Computed values

[PBEsol] LaScO3 (#11) (remark: doubtful): hole effective mass m_h* harmonically averaged over directions = 2.203 m0
[r²SCAN+rVV10] Ni3AuIn4 (Im-3m): atomic volume = 16.2 Å³ per atom
[HSE06] Ag2In (C2/c): enthalpy of formation = -0.08 eV atom⁻¹
[HSE06] HfPt2Au (#139): Debye temperature from elastic constants = 289.5 K